Calculations on the tantalum nickel silicide Ta4NiSi (space group No. 97) with r2SCAN yield an average QTAIM atomic volume of Ta of 16.0 Å³, an average QTAIM atomic volume of Ni of 14.5 Å³ and an average QTAIM atomic volume of Si of 16.2 Å³.
With r2SCAN, we obtain for YPd2Sn2 intermetallic (space group No. 129) an average QTAIM atomic volume of Y of 17.7 Å³, an average QTAIM atomic volume of Pd of 22.6 Å³ and an average QTAIM atomic volume of Sn of 22.4 Å³.
Calculations on the barium bismuth indium oxide Ba2BiInO6 (space group No. 225) with r2SCAN yield an average QTAIM atomic volume of Ba of 22.9 Å³, an average QTAIM atomic volume of Bi of 11.8 Å³, an average QTAIM atomic volume of In of 10.9 Å³ and an average QTAIM atomic volume of O of 13.8 Å³.
With r2SCAN, we obtain for Sc6PdGa5 intermetallic (space group No. 65) an average QTAIM atomic volume of Sc of 11.9 Å³, an average QTAIM atomic volume of Pd of 25.9 Å³ and an average QTAIM atomic volume of Ga of 25.1 Å³.
With r²SCAN+rVV10, we obtain for the lanthanum protactinium selenide LaPaSe4 (space group No. 123) an average QTAIM atomic volume of La of 21.1 Å³, an average QTAIM atomic volume of Pa of 20.2 Å³ and an average QTAIM atomic volume of Se of 30.8 Å³.
Calculations on C10H7Cu3I2N2S (space group No. 12) with r²SCAN+rVV10 yield an average QTAIM atomic volume of Cu of 14.3 Å³, an average QTAIM atomic volume of C of 10.4 Å³, an average QTAIM atomic volume of N of 13.0 Å³, an average QTAIM atomic volume of H of 6.2 Å³, an average QTAIM atomic volume of S of 19.7 Å³ and an average QTAIM atomic volume of I of 44.3 Å³.
Calculations on CePd2Zn3 (space group P6/mmm) with r2SCAN yield an average QTAIM atomic volume of Ce of 21.4 Å³, an average QTAIM atomic volume of Pd of 19.3 Å³ and an average QTAIM atomic volume of Zn of 15.4 Å³.
Calculations on the cesium rubidium chromium oxide Cs3RbCr2O8 (space group No. 164) with r2SCAN yield an average QTAIM atomic volume of Cs of 35.9 Å³, an average QTAIM atomic volume of Rb of 24.1 Å³, an average QTAIM atomic volume of Cr of 7.2 Å³ and an average QTAIM atomic volume of O of 18.6 Å³.